First-principles data

r2SCAN+rVV10 run on As2TeS2 (P21/c) finished: energy of formation = -0.12 eV/atom